DFT results

r²SCAN+SOC predicts that V<sub>5</sub>Cu [Cmmm] has a calculated band gap of 0.00 eV.